Calculated properties

SrCuSb (P63/mmc), on the lattice of CaCuSb
functional: r2SCAN+rVV10
electronic DOS in a window of about ±0.2 eV centered on the Fermi energy: 0.054 states/eV per atom

B20 CrGe, at 6 gigapascals
functional: HSE06
electronic DOS in a window of about ±0.2 eV centered on the Fermi energy: 0.275 states/eV per atom
electron spin polarization in an energy window around E$_F$: -99.94 %
maximum atom-resolved spin moment: 2.177 Bohr magnetons

rhombohedral WS$_2$ (R-3m)
functional: rev-vdW-DF2
electronic DOS in a window of about ±0.2 eV centered on the Fermi energy: 0.377 states/eV per atom
mean Fermi speed: 4.595 10⁵ m/s

AlB2-type HfB2 (P6/mmm)
functional: LDA
electronic DOS in a window of about ±0.2 eV centered on the Fermi energy: 0.091 states/eV per atom

NbCo3B2 (P6/mmm)
functional: r2SCAN
electronic DOS in a window of about ±0.2 eV centered on the Fermi energy: 0.471 states/eV per atom

Cs2MoBr5I (I4mm), on the lattice of Rb2MoBr5I
functional: r2SCAN
electronic DOS in a window of about ±0.2 eV centered on the Fermi energy: 0.326 states/eV per atom
electron spin polarization in an energy window around E$_F$: 99.99 %
maximum atom-resolved spin moment: 1.735 Bohr magnetons

Nb4Mo3Ni2 (P-3m1), -2.25% uniaxial strain along [1-100]
functional: HSE06
electronic DOS in a window of about ±0.2 eV centered on the Fermi energy: 0.636 states/eV per atom
strain energy E$_s$: 4.971 meV/atom
axial stress under uniaxial loading (tensile positive): -4.591 GPa

monoclinic Cu$_4$CdAl (C2/m)
functional: PBEsol+D3(BJ)
electronic DOS in a window of about ±0.2 eV centered on the Fermi energy: 0.262 states/eV per atom

orthorhombic Ta$_4$FeCu$_3$ (Pmmm)
functional: r2SCAN
electronic DOS in a window of about ±0.2 eV centered on the Fermi energy: 0.611 states/eV per atom
electron spin polarization in an energy window around E$_F$: 39.16 %
maximum atom-resolved spin moment: 1.731 Bohr magnetons

orthorhombic Sc$_3$S (Cmcm)
functional: r2SCAN-L
electronic DOS in a window of about ±0.2 eV centered on the Fermi energy: 0.937 states/eV per atom

monoclinic Ta$_2$Mo$_5$ (C2/m)
functional: r2SCAN
electronic DOS in a window of about ±0.2 eV centered on the Fermi energy: 0.465 states/eV per atom

tetragonal CrPd$_5$Cu$_2$ (I4/mmm)
functional: HSE06
remark: not the ground state; doubtful: the cell isn't fully relaxed
electronic DOS in a window of about ±0.2 eV centered on the Fermi energy: 0.389 states/eV per atom
electron spin polarization in an energy window around E$_F$: 41.96 %
maximum atom-resolved spin moment: 3.632 Bohr magnetons

Zr4PSe5 (C2/m), +2.4% biaxial strain in the (001) plane, other dimensions held
functional: LDA
remark: doubtful
electronic DOS in a window of about ±0.2 eV centered on the Fermi energy: 0.387 states/eV per atom

CuAlTe2 (R3m)
functional: optB88-vdW
electronic DOS in a window of about ±0.2 eV centered on the Fermi energy: 0.108 states/eV per atom

orthorhombic ScCu$_3$O$_6$ (Cmmm), uniaxial [010] strain of -1%
functional: v2-sregTM
electronic DOS in a window of about ±0.2 eV centered on the Fermi energy: 0.664 states/eV per atom

Zr3TiC2Ga2 (P3m1), on the lattice of Zr3TiC2Sn2
functional: PBEsol
electronic DOS in a window of about ±0.2 eV centered on the Fermi energy: 0.341 states/eV per atom
G$_H$: 82.89 GPa
VRH Young's modulus: 195.7 GPa
C$_{11}$: 244.6 GPa
C$_{12}$: 49.20 GPa
C$_{13}$: 39.56 GPa

monoclinic W$_2$TaSe$_6$ (Cm)
functional: optB88-vdW
electronic DOS in a window of about ±0.2 eV centered on the Fermi energy: 0.383 states/eV per atom

tetragonal Ag$_7$Ni$_2$ (I4/mmm), I4/mmm starting geometry
functional: PBEsol
electronic DOS in a window of about ±0.2 eV centered on the Fermi energy: 0.568 states/eV per atom

monoclinic Co$_2$Pt$_3$Ni$_2$ (Cm)
functional: optPBE-vdW
electronic DOS in a window of about ±0.2 eV centered on the Fermi energy: 1.261 states/eV per atom
electron spin polarization in an energy window around E$_F$: -57.03 %
maximum atom-resolved spin moment: 1.866 Bohr magnetons

B1 ScP
functional: LDA+SOC
electronic DOS in a window of about ±0.2 eV centered on the Fermi energy: 0.136 states/eV per atom

hexagonal AgVS$_2$ (P6$_3$/mmc)
functional: PBEsol
electronic DOS in a window of about ±0.2 eV centered on the Fermi energy: 0.471 states/eV per atom

trigonal Ni$_2$AuSn$_2$ (P3m1)
functional: OFR2
electronic DOS in a window of about ±0.2 eV centered on the Fermi energy: 0.401 states/eV per atom

1T-ZrTe2 (P-3m1), +2% uniaxial strain along [11-20]
functional: rev-vdW-DF2
electronic DOS in a window of about ±0.2 eV centered on the Fermi energy: 0.321 states/eV per atom
mean Fermi speed: 4.533 10⁵ m/s
strain energy E$_s$: 2.280 meV/atom
axial stress under uniaxial loading (tensile positive): 1.293 GPa

Au2InSn (R-3m)
functional: optB88-vdW
electronic DOS in a window of about ±0.2 eV centered on the Fermi energy: 0.412 states/eV per atom
mean Fermi speed: 11.72 10⁵ m/s

rhombohedral Nb$_2$Ru$_5$ (R-3m), lattice fixed to that of Mo$_2$Ru$_5$
functional: PBEsol
electronic DOS in a window of about ±0.2 eV centered on the Fermi energy: 1.198 states/eV per atom

L10 AuCu (P4/mmm), +1.6% uniaxial strain along [110]
functional: HSE06
electronic DOS in a window of about ±0.2 eV centered on the Fermi energy: 0.246 states/eV per atom

MgSc2Ni (P4/mmm)
functional: WC
electronic DOS in a window of about ±0.2 eV centered on the Fermi energy: 0.815 states/eV per atom
mean Fermi speed: 3.838 10⁵ m/s

PdCu4Sn (F-43m)
functional: PBEsol
electronic DOS in a window of about ±0.2 eV centered on the Fermi energy: 0.483 states/eV per atom

tetragonal CaYPd$_5$AsP (P4mm)
functional: r2SCAN-L
electronic DOS in a window of about ±0.2 eV centered on the Fermi energy: 0.232 states/eV per atom

TiInSn (Cmcm), on the lattice of ZrInSn
functional: r2SCAN
electronic DOS in a window of about ±0.2 eV centered on the Fermi energy: 0.617 states/eV per atom

tetragonal MnZn$_2$InN (P4/mmm), lattice fixed to that of MnCo$_2$InN
functional: BLYP
electronic DOS in a window of about ±0.2 eV centered on the Fermi energy: 0.478 states/eV per atom
electron spin polarization in an energy window around E$_F$: -35.94 %
maximum atom-resolved spin moment: 2.149 Bohr magnetons

tetragonal Ir$_4$Ru$_5$ (I4/mmm)
functional: PBEsol
electronic DOS in a window of about ±0.2 eV centered on the Fermi energy: 0.986 states/eV per atom